Calculations on SiGe [Pnnm, orthorhombic] with HSE06 yield a formation energy from the elements of 0.01 eV/atom.